{"formula": "Cs2MgGeTe4", "sg": "I-42m, tetragonal", "xc": "r²SCAN+rVV10", "mean Bader charge on cesium atoms [e]": 0.75, "mean Bader charge on magnesium atoms [e]": 1.60, "mean Bader charge on germanium atoms [e]": 0.48, "mean Bader charge on tellurium atoms [e]": -0.89}
{"formula": "La2MgIn9", "sg": "P4/mmm, tetragonal", "xc": "r2SCAN meta-GGA", "mean Bader charge on lanthanum atoms [e]": 1.25, "mean Bader charge on magnesium atoms [e]": 1.49, "mean Bader charge on indium atoms [e]": -0.44}
{"formula": "Sc6Ge2BiTe3", "sg": "C2/m, monoclinic", "xc": "r2SCAN meta-GGA", "mean Bader charge on scandium atoms [e]": 1.59, "mean Bader charge on germanium atoms [e]": -1.99, "mean Bader charge on bismuth atoms [e]": -1.53, "mean Bader charge on tellurium atoms [e]": -1.34}
{"formula": "Au4Zn3", "sg": "R-3m, rhombohedral", "xc": "r2SCAN meta-GGA", "mean Bader charge on gold atoms [e]": -0.47, "mean Bader charge on zinc atoms [e]": 0.63}
{"formula": "Tl3W2Cl9", "sg": "P63/mmc, hexagonal", "xc": "r²SCAN+U+rVV10", "mean Bader charge on thallium atoms [e]": 0.79, "mean Bader charge on tungsten atoms [e]": 1.74, "mean Bader charge on chlorine atoms [e]": -0.65}
{"formula": "Re2P", "sg": "Pnma", "xc": "r2SCAN meta-GGA", "mean Bader charge on rhenium atoms [e]": 0.20, "mean Bader charge on phosphorus atoms [e]": -0.39}
{"formula": "La2Mg4RuPt", "sg": "Amm2", "xc": "r2SCAN meta-GGA", "mean Bader charge on lanthanum atoms [e]": 1.13, "mean Bader charge on magnesium atoms [e]": 1.05, "mean Bader charge on ruthenium atoms [e]": -3.28, "mean Bader charge on platinum atoms [e]": -3.17}
{"formula": "La2PdCu3", "sg": "Fmmm, orthorhombic", "xc": "r2SCAN meta-GGA", "mean Bader charge on lanthanum atoms [e]": 1.48, "mean Bader charge on palladium atoms [e]": -1.13, "mean Bader charge on copper atoms [e]": -0.61}